Computed values

| Compound | Space group | Theory | Surface energy γ [J m-2] |
|---|---|---|---|
| (101)-oriented TiTaIr₂ surface | P4/mmm | DFT (r2SCAN) | 2.5 |